Simulation summary

Compound & Case & Theory & Local spin population from Voronoi analysis [electrons] \\
\hline
4H-SiC & Mg_Si-P_C complex, 4H polytype, charge 0, spin 1/2, on the quasi-cubic site of C and the quasi-cubic site of Si, about Cs symmetry, nucleus: P with 3 Si at 2.13 to 2.15 Å and 1 Mg at 2.34 Å, part of the defect, 3.22 Å from the atom with the most spin & DD-PBE0 on HSE06 geometries & 0.031 \\